r²SCAN gives LiMoO<sub>2</sub>(PO<sub>4</sub>) (P2<sub>1</sub>/c) a √⟨u_a²⟩ of P at 298 K of 0.063 Å, an rms displacement of P along the b axis at 298 K of 0.080 Å, a root mean square atomic displacement (P, ∥ c, 298 K) of 0.073 Å, a √⟨u_a²⟩ of O at 298 K of 0.102 Å, an rms displacement of O along the b axis at 298 K of 0.100 Å and a root mean square atomic displacement (O, ∥ c, 298 K) of 0.099 Å.
r²SCAN predicts that Zr<sub>2</sub>Ni<sub>2</sub>AlSb (I-42d) has a root mean square atomic displacement (Sb, ∥ c, 298 K) of 0.065 Å and a square root of the mean-square displacement (MSD) of Sb along an axis normal to c at 298 K of 0.062 Å.
r²SCAN gives InSbO<sub>4</sub> (indium antimonate) (Cmmm) a √⟨u_a²⟩ of O at 298 K of 0.077 Å, an rms displacement of O along the b axis at 298 K of 0.092 Å and a root mean square atomic displacement (O, ∥ c, 298 K) of 0.065 Å.
r2SCAN+rVV10 gives Rb<sub>2</sub>CoSe<sub>2</sub> (Ibam) a √⟨u_a²⟩ of Rb at 298 K of 0.156 Å, an rms displacement of Rb along the b axis at 298 K of 0.161 Å, a root mean square atomic displacement (Rb, ∥ c, 298 K) of 0.152 Å, a √⟨u_a²⟩ of Co at 298 K of 0.129 Å, an rms displacement of Co along the b axis at 298 K of 0.136 Å and a root mean square atomic displacement (Co, ∥ c, 298 K) of 0.123 Å.
r²SCAN predicts that Rb<sub>2</sub>SnSi<sub>3</sub>O<sub>9</sub> (P6<sub>3</sub>/m) has a root mean square atomic displacement (Rb, ∥ c, 298 K) of 0.122 Å, a square root of the mean-square displacement (MSD) of Rb along an axis normal to c at 298 K of 0.119 Å, a root mean square atomic displacement (Sn, ∥ c, 298 K) of 0.058 Å, a square root of the mean-square displacement (MSD) of Sn along an axis normal to c at 298 K of 0.068 Å, a root mean square atomic displacement (Si, ∥ c, 298 K) of 0.071 Å and a square root of the mean-square displacement (MSD) of Si along an axis normal to c at 298 K of 0.066 Å.
r²SCAN gives FeNi<sub>8</sub> (I4/mmm) a root mean square atomic displacement (Fe, ∥ c, 298 K) of 0.063 Å, a square root of the mean-square displacement (MSD) of Fe along an axis normal to c at 298 K of 0.064 Å, a root mean square atomic displacement (Ni, ∥ c, 298 K) of 0.063 Å and a square root of the mean-square displacement (MSD) of Ni along an axis normal to c at 298 K of 0.063 Å.
r2SCAN+U predicts that ZnMnCr<sub>2</sub>O<sub>6</sub> (R3) has a root mean square atomic displacement (O, ∥ c, 298 K) of 0.068 Å and a square root of the mean-square displacement (MSD) of O along an axis normal to c at 298 K of 0.064 Å.
r²SCAN predicts that BaZn<sub>5</sub> (Cmcm) has a √⟨u_a²⟩ of Ba at 298 K of 0.108 Å, an rms displacement of Ba along the b axis at 298 K of 0.114 Å, a root mean square atomic displacement (Ba, ∥ c, 298 K) of 0.099 Å, a √⟨u_a²⟩ of Zn at 298 K of 0.111 Å, an rms displacement of Zn along the b axis at 298 K of 0.101 Å and a root mean square atomic displacement (Zn, ∥ c, 298 K) of 0.105 Å.